Computed values

Formula & Space group & Functional & Result \\
\hline
europium monosilicide & Cmcm & r2SCAN & elastic constant C11 90.5 GPa; elastic constant C12 32.5 GPa; elastic constant C13 29.4 GPa; elastic constant C22 104 GPa; elastic constant C23 23.9 GPa; elastic constant C33 126 GPa \\
S5SiY5 & C2/m & r2SCAN & elastic constant C44 35.6 GPa; elastic constant C55 58.2 GPa; elastic constant C66 37.7 GPa; elastic constant C15 -14.3 GPa; elastic constant C25 1.3 GPa; elastic constant C35 17.1 GPa \\
YbCuBi & P63mc & r2SCAN & elastic constant C11 111 GPa; elastic constant C12 51.2 GPa; elastic constant C13 39.5 GPa; elastic constant C33 67.3 GPa; elastic constant C44 45.3 GPa \\
D022-Ga3Ti & - & r2SCAN & elastic constant C11 212 GPa; elastic constant C12 91.8 GPa; elastic constant C13 50.7 GPa; elastic constant C33 211 GPa; elastic constant C44 82.0 GPa; elastic constant C66 119 GPa \\
AgBaF6Zn & C2 & r2SCAN & elastic constant C46 -7.2 GPa \\
potassium orthogermanate & P-1 & r2SCAN & elastic constant C24 4.6 GPa; elastic constant C25 7.8 GPa; elastic constant C26 4.6 GPa; elastic constant C34 -6.2 GPa; elastic constant C35 -4.7 GPa; elastic constant C36 2.1 GPa \\
In3La2Sn3 & Pmmm & r2SCAN & elastic constant C11 86.1 GPa; elastic constant C12 44.5 GPa; elastic constant C13 42.9 GPa; elastic constant C22 83.4 GPa; elastic constant C23 42.4 GPa; elastic constant C33 86.8 GPa \\
cotunnite-type manganese difluoride & - & r²SCAN+U & elastic constant C11 177 GPa; elastic constant C12 78.7 GPa; elastic constant C13 81.1 GPa; elastic constant C22 121 GPa; elastic constant C23 44.0 GPa; elastic constant C33 108 GPa \\